First-principles data

According to DFT (PBEsol), Ga4AlP4As in Imm2 has an a of 3.881 Å, a b of 3.882 Å, a c of 27.40 Å, a ρ of 4.060 g cm⁻³, an average nearest-neighbor distance of 2.369 Å and a shortest nearest-neighbor distance of 2.362 Å.

According to MACE-MPA-0 (machine-learned potential), RuAsP in No. 31 has an arithmetic mean of the Voigt and Reuss shear moduli of 112.4 GPa, a modulus of elasticity (Hill average) of 279.5 GPa, a Poisson's ratio (Hill) of 0.243, a polycrystalline longitudinal sound velocity of 6.761 km/s, a polycrystalline shear wave velocity of 3.939 km/s and a Debye temperature derived from elastic moduli of 518.3 K.

According to DFT (PBEsol), the neutral point defect Li$_{\mathrm{Nb}}$ in KLi$_4$NbO$_5$ in No. 2 (44-atom supercell, elemental reference states) has an E$_{form}$ of 12.40 eV.

At the PET-OMat-S (machine-learned potential) level, the neutral point defect v$_{\mathrm{In}}$ (site 2 of 2) in Sc$_2$In$_2$AlN$_5$ in No. 160 (40-atom supercell, elemental reference states) shows an E$_{form}$ of 3.71 eV.